Computed values

With r2SCAN, we obtain for GdAu2Si2 [I4/mmm] a total magnetic moment per atom of 1.4 Bohr magnetons per atom.
Calculations on CaRuNiO6 [P312] (on the lattice of BaRuNiO6) with PBEsol+SOC yield a total magnetic moment per atom of 0.2 Bohr magnetons per atom.
Calculations on FePt3B2 [No. 42] with r2SCAN yield a total magnetic moment per atom of 0.5 Bohr magnetons per atom.
Calculations on Co4Si [No. 87] with r2SCAN yield a total magnetic moment per atom of 1.3 Bohr magnetons per atom.